Simulation summary

[PET-OMAD-S (machine-learned potential)] Sn3GaRh4La2 in P-4m2, #115, neutral Ga_La center, 30-site supercell, all Δμ = 0 relative to the elemental phases: formation energy = 1.90 eV
[HSE06 hybrid DFT] Mo6TaTi2 in C2/m, #12, (010) surface plane, 13.2 Å thick film: work function = 4.75 eV
[EV93] Na3AgAl2B2S8 in C2: electron effective mass = 0.35 m_e
[DFT-LDA] Li2TeI6, neutral V_Li center in a sheet, 63-atom supercell: work function = 6.49 eV